Computed values

Task: estimate the DFT-PBE result for tetragonal PbVO2S [P4/mmm].
Answer: electronic DOS in a window of about ±0.2 eV centered on the Fermi energy 0.309 states/eV per atom, DOS spin polarization near EF 84.70 % and largest single-site spin moment (m_max) 1.064 μ_B

Task: estimate the PBE+D3 result for MgZnPI [P3m1] (at 2 GPa).
Answer: V/N 26.8 Å³ per atom

Task: estimate the LDA (VWN) result for Pb2ZrSnO6 [P4/mmm].
Answer: computed band gap Eg 2.29 eV

Task: estimate the DFT (LDA) result for cubic CdHg3Se4 [P-43m] (biaxially strained by -0.5% in the (001) plane) (remark: without LO-TO splitting).
Answer: highest-frequency Γ mode without LO–TO splitting 188 cm-1

Q: What does RPBE give for orthorhombic TaTiSiGe [Pmm2] (remark: doubtful: it includes the strain energy of another functional's geometry)?
A: The formation energy from the elements is -0.29 eV/atom.

Task: estimate the DFT (LDA) result for tetragonal InBN2 [P-4m2].
Answer: formation energy from the elements -0.32 eV/atom

Task: estimate the rigid-ion Morse (force field) result for orthorhombic BaSrTiSnO6 [Pmmm].
Answer: V/N 13.1 Å³ per atom

Task: estimate the DFT-PBEsol result for rhombohedral K4Cl3Br [R-3m] (under biaxial strain of +3% in the (0001) plane, other dimensions fixed).
Answer: avg. NN distance rNN 3.211 angstrom, minimum first-shell distance around K 3.198 angstrom and maximum first-shell bond length around potassium 3.300 angstrom

Q: What does PBE+D4 give for rock-salt AgBr [Fm-3m]?
A: The formation energy from the elements is -0.50 eV/atom.
In experiments on it, the formation enthalpy is -99.5 kJ/mol (cubic, 293 K).

Q: What does DFT-r2SCAN give for orthorhombic La2YScO6 [Amm2] (at a pressure of 5 GPa) (remark: doubtful)?
A: The hole effective mass mh* harmonically averaged over directions is 1.226 m_e.

Q: What does GFN1-xTB (tight binding) give for hexagonal BP [P-6m2] (biaxially strained by -2% in the (0001) plane)?
A: The hole effective mass mh* harmonically averaged over directions is 0.281 m_e, the E(ε) − E(0) is 24.21 meV/atom and the average in-plane stress (tensile positive) is -12.86 GPa.

Q: What does DFT-r2SCAN give for PtIn2 [Fm-3m] (+2% biaxial strain in the (001) plane, other dimensions held) (remark: without LO-TO splitting)?
A: The highest-frequency Γ mode without LO–TO splitting is 131 cm-1.